Simulation summary

gaseous AlCl3(NCMe), name: (acetonitrile)trichloroaluminium
functional: ωB97M-V//ωB97X-D3(BJ)
Cl 3p character of the vertically ionized orbital: 100 %
root-mean-square radius of the orbital emptied on vertical ionisation: 2.3 Å